Simulation summary

r2SCAN predicts that MnRe3Au4Ga8 [Fmm2] (remark: doubtful: it includes the strain energy of another functional's geometry) has an energy of mixing ΔE_mix (reference states: MnAuGa2 and ReAuGa2, both in space group Pmma) of -24.44 meV per atom.